First-principles data

We ran HSE06 hybrid DFT on V_Ge[0] (site 4 of 7) in Ge11Si [R3] (Si-rich case, periodic cell with 48 atoms) (remark: doubtful: it includes the strain energy of another functional's geometry) and found that its energy of formation is 3.24 eV.